Simulation summary

low-density amorphous InGaZnO4 (5.24 g/cm³), Ga atom (bonded to 4 O; 3.81 Å from the defect) at an O vacancy holding one H (charge +1; as H on metal; the missing O was bonded to 2 Ga and 1 Zn; nearest metals Ga at 1.7 Å, Ga at 1.8 Å, Zn at 3.4 Å, Ga at 3.9 Å and In at 3.9 Å) / LAK on r2SCAN geometries (remark: such values missed their lab check; a learned potential made the glass) / ⁷¹Ga quadrupolar coupling constant C_Q: -7.6 MHz